Calculated properties

- kurgantaite (CaSrH2B5O10Cl), aluminum atom occupying a boron lattice site (site 5 of 5), 1 in 10: HSE06 calculated largest gap near EF 6.805 eV, calculated energy gap between occupied and unoccupied states 6.805 eV
- monoclinic As2Se3 (C2/m), rhenium atom occupying an arsenic lattice site (6-fold site), 1 in 12: rVV10 total magnetic moment per cell 2 μ_B, highest spin magnetic moment among all atomic sites 1.216 μ_B
- hexagonal MoHfSi (P-62m): BEEF-vdW average DOS within approximately ±0.4 eV of the Fermi level 0.888 states/eV per atom
- monoclinic TcSrO3 (C2/m), (1 1 0) surface, 10.4 Å film: r2SCAN electron affinity 3.02 eV